* hexagonal Ru₂B₃ [No. 194]: the RPA on formation and cohesion (on r2SCAN's orbitals) random-phase-approximation (RPA) formation energy -0.31 eV atom⁻¹, cohesive energy E_coh from ACFDT-RPA 6.29 eV atom⁻¹
* hexagonal IrW₃C₂ [No. 187]: r²SCAN modulus of rigidity 234 GPa, E 581 GPa